trigonal HfSnS$_3$Se (space group No. 156), -1.2% strain applied along the [1$\bar{1}$00] axis
functional: optB88-vdW
theoretical E$_{gap}$: 0.38 eV